DFT results

Q: What does PBE give for YAgO₃ (P6₃cm)?
A: The lattice constant a is 6.486 Å, the lattice constant c is 11.56 Å, the density is 5.788 g/cm³, the mean distance to the nearest neighbour is 2.106 Å, the shortest distance from Y to its first shell of neighbours is 2.306 Å and the longest distance from Y to its first shell of neighbours is 2.395 Å.